DFT results

* beryllium telluride (BeTe) [R-3m], Bi dopant on a Te site (Bi_Te), 1/26 substitution: TM (remark: doubtful: it includes the strain energy of another functional's geometry) substitution energy 1.93 eV